When IrPdSi2 [Pmc21, No. 26] is calculated with PBEsol, the formation energy is -0.71 eV/atom.
We ran PET-MAD-S 1.6 (machine-learned potential) on Ag2CuAl3 [P3m1] and found that its formation energy is -0.04 eV/atom.
When Sr3In2SnGe [Imm2] is calculated with PBEsol, the formation energy is -0.56 eV/atom.
When LiSe2Y [I41/amd, No. 141] is calculated with PBEsol, the formation energy is -1.71 eV/atom.
We ran mBEEF on AlAuMnRu [F-43m, No. 216] and found that its formation energy is -0.46 eV/atom.
When SrMg2SbBi [P3m1] is calculated with LDA, the formation energy is -0.73 eV/atom.
When TaMoIr10 [C2/m] is calculated with PET-OMat-S (machine-learned potential), the formation energy is -0.32 eV/atom.
We ran HSE06 on Ir2ScZr [P4/mmm, No. 123] and found that its formation energy is -1.09 eV/atom.
When AgMgRbTe2 [I-4m2, No. 119] is calculated with LDA, the formation energy is -0.77 eV/atom.
When KSrRhF6 [P312] is calculated with r2SCAN+SOC, the formation energy is -2.87 eV/atom.
When AlNaSe2 [C2, No. 5] is calculated with PBEsol, the formation energy is -0.97 eV/atom.
We ran WC on ordered PtI1.25Br0.75 [P1, No. 1] (remark: doubtful: it includes the strain energy of another functional's geometry) and found that its formation energy is -0.31 eV/atom.
When AsSb3Se4Te2 [R3m, No. 160] is calculated with rVV10, the formation energy is -0.14 eV/atom.
When AsBi3KRb3Sr4 [I4mm, No. 107] is calculated with optPBE-vdW, the formation energy is -0.76 eV/atom.
When AgPd2Pt2Sr [Imm2, No. 44] is calculated with SevenNet-0 (machine-learned potential), the formation energy is -0.42 eV/atom.
When GeSi5TaTi2 [C2, No. 5] is calculated with OFR2, the formation energy is -0.46 eV/atom.
When Ca3PbS4 [P4/mmm, No. 123] is calculated with LDA, the formation energy is -1.92 eV/atom.
When Lu2S2Te [P-3m1] is calculated with PET-OMat-S (machine-learned potential), the formation energy is -1.77 eV/atom.
When AuRhCuZn [F-43m] is calculated with LDA, the formation energy is -0.19 eV/atom.
We ran r²SCAN on Co2Si2Ge [P-3m1] and found that its formation energy is -0.19 eV/atom.
When Ge2Si2TaW [Amm2, No. 38] is calculated with r²SCAN, the formation energy is -0.15 eV/atom.
We ran PBEsol on W2PtRu [Amm2] and found that its formation energy is -0.05 eV/atom.
When MoWReS5Te [Cm] is calculated with r2SCAN-L (remark: doubtful: it includes the strain energy of another functional's geometry), the formation energy is -0.64 eV/atom.
When Ba2GaBiO6 [Fm-3m] is calculated with r²SCAN, the formation energy is -2.20 eV/atom.